{"compound": "monoclinic SnSi4GeC6", "space_group": "Cm", "method": "DFT (PBEsol)", "energy of mixing from SnSi5C6 and SnGe5C6 in the Cm structure [meV/atom]": 8.844}